amorphous InGaZnO4, Ga atom (bonded to 4 O; to 5 O without the defect; 2.29 Å from the defect) at an O vacancy (charge +2; the missing O was bonded to 1 In, 1 Ga and 1 Zn; nearest metals In at 2.1 Å, Ga at 2.3 Å, Zn at 2.4 Å, In at 3.0 Å and In at 3.4 Å)
functional: HSE06 on r2SCAN geometries
remark: such values missed their lab check; a learned potential made the glass
gallium-71 quadrupolar coupling C_Q: 27.6 MHz